DFT results

At the LDA level, W_Ta (site 2 of 2) in trigonal K2BaTa3O9 (space group P-3m1) (1/6 substitution) shows a density of states within about 0.4 eV of the Fermi level of 0.158 states/eV per atom.

According to HSE06, Mo substituting for Pt in PtAg3 (space group Pm-3m) (25% Mo) has a density of states within about 0.4 eV of the Fermi level of 0.268 states/eV per atom, a spin polarisation near the Fermi level of -12.24 %, a net spin moment of the cell of 4.465 μB and a largest spin moment on one atom of 3.506 μB.

According to PBEsol, Ti_Cu^{0} in Heusler TiCu2In (calculated in a cell of 32 atoms) has a density of states within about 0.4 eV of the Fermi level of 0.581 states/eV per atom.

At the PBEsol level, Mo substituting for Mn (14-fold site) in ThMn12 (space group I4/mmm) (1 in 24) (remark: doubtful: the cells may be in different spin or electronic states, so their differences needn't come from the stated change) shows a density of states within about 0.4 eV of the Fermi level of 1.360 states/eV per atom, a net spin moment of the cell of 0.004 μB and a largest spin moment on one atom of 1.379 μB.